Computed values

indium gallium zinc oxide in R3m, beryllium on the indium site (BeIn), ordered model, charge -1, Be relaxed off the site, no free-carrier scattering, 1e20 defects/cm³
functional: HSE06 (partly with r2SCAN force constants) + T-matrix and Boltzmann transport
remark: the same calculation in r2SCAN missed its lab check on dopants that give free carriers; the defect's scattering is probably a little low; the real, disordered material conducts heat much less well
mean phonon-defect scattering rate from the force-constant change alone (0.5 THz): 0.017 ns⁻¹
mean phonon-defect scattering rate from the force-constant change alone (1 THz): 0.29 ns⁻¹
mean phonon-defect scattering rate from the force-constant change alone (1.5 THz): 1.5 ns⁻¹
mean phonon-defect scattering rate from the force-constant change alone (2 THz): 6.3 ns⁻¹
mean phonon-defect scattering rate from the force-constant change alone (3 THz): 64 ns⁻¹
mean phonon-defect scattering rate from the force-constant change alone (4 THz): 96 ns⁻¹

alpha-quartz silica in P3221, silver interstitial defect (Ag_i), charge +2, spin 1/2, about C2 symmetry, nucleus: Si with 4 O at 1.57 to 1.69 Å, 2.88 Å from the atom with the most spin, mean of 2 alike
functional: DD-PBE0 on HSE06 geometries
remark: the isotropic part lacks core polarization
isotropic ²⁹Si hyperfine coupling a: 6.57 MHz
axial ²⁹Si hyperfine coupling b (A∥ = a + 2b): 0.35 MHz